Computed values

CsK2BiF6 in R3, no. 146, at 1.5 GPa
functional: DFT (r2SCAN)
static dielectric constant: 6

ScNbMoGa in P4mm, no. 99, +1% biaxial strain in the (110) plane
functional: DFT (r2SCAN)
computed band gap: 0.0 eV

InGaZnO4 in R3m, no. 160, -2% biaxial strain in the (0001) plane
functional: PET-OMat-S (machine-learned potential)
volume: 12 Å³/atom

Ta3PtN in Pmmm, no. 47, on the lattice of V3PtN
functional: r²SCAN+SOC
density of states within about 0.2 eV of the Fermi level: 0.553 states/eV per atom

Pr2Fe3CuB4 in C222
functional: DFT-PBEsol
lowest optical phonon at the zone centre (negative if imaginary): 108.6 cm⁻¹

cubic CaSiO3 perovskite, +4.5% biaxial strain in the (110) plane, other dimensions held
functional: DFT (r2SCAN)
remark: without LO-TO splitting
highest zone-center phonon: 661 cm-1

SrBi2ZrO6 in R3, no. 146, at 4 GPa
functional: TM
volume: 15 Å³/atom

ZnHfO3 in R3c, no. 161
functional: DFT (r2SCAN)
formation energy: -2.9 eV/atom